We ran RPBE//rev-vdW-DF2 on the reaction Rh(acac)(cod)* → Rh(CH3C(O)CHC(CH2)O)(cod)* + H* on Rh(111) precovered with 7.6 O per nm² (1.57 nm² cell, acac: acetylacetonate, cod: 1,5-cyclooctadiene) (remark: the layer rearranges into a higher form than its reference, and a lower one may exist; the layer has a lower arrangement that the search missed; the search may have missed a lower arrangement of the layer; the reactant is unbound in this method, so this means little) and found that its activation barrier relative to the adsorbed reactant is 1.66 eV.
We ran rev-vdW-DF2 on the reaction Ru(EtCp)(dmpd)* → Ru(dmpd)* + (EtCp)* on Ru(10-15) precovered with 11.8 H per nm² (1.69 nm² cell, dmpd: 2,4-dimethylpentadienyl) (remark: this method missed its lab check on clean surfaces' barriers; the barrier may be far too high, as the path may not begin at the reactant's lowest pose; DFT didn't follow the whole path) and found that its activation barrier relative to the adsorbed reactant is 1.74 eV and its saddle-point energy with respect to the gaseous reactant is -1.06 eV.